With GGA-PBEsol, we obtain for a Ca atom occupying a K lattice site (Ca_{K}) in Rb2KNbO4 (I-42m, No. 121) (sublattice concentration 1/4) a substitution energy E_sub of 0.06 eV.
Calculations on the (11-20) Zr2GaC surface (R3m, No. 160) (9.9 Å thick layer) with HSE06 hybrid DFT yield a D(E) averaged from about 0.2 eV below to about 0.2 eV above E_F of 0.473 states/eV per atom.
With DFT-LDA, we obtain for a neutral Cs vacancy in CsRbCa2Bi2 (P4mm) (24-atom cell) (remark: doubtful) a total spin magnetic moment of the cell of 0.459 μB and a largest on-site spin moment of 0.093 μB.
Calculations on ScPb2BiO6 (P21/c) with HSE06 hybrid DFT yield a min. internuclear distance of 2.084 Å.